Simulation summary

We ran mBJ on a F substitutional on O (F_O) (site 5 of 5) in Al2GeSiO7 (Cm) (14.3% F doping) and found that its net spin magnetic moment per cell is 1 μ_B.
We ran HSE06 hybrid DFT on a (110) slab of TiSnS4 (ca. 8 Å thick, in the ordered crystal's own setting, outermost S sites occupied by Te) and found that its calculated direct band gap is 0.746 eV.
We ran GGA-PBEsol on ordered Hf0.5Zr0.5C (P4/nmm) and found that its DOS within ~0.4 eV of EF is 0.150 states/eV per atom.
We ran GGA-PBEsol on the neutral N vacancy (V_N) (site 4 of 8) in SnGeSiN4 (Pm) (relative to the pure elements, supercell of 28 atoms) and found that its energy of formation is 4.94 eV.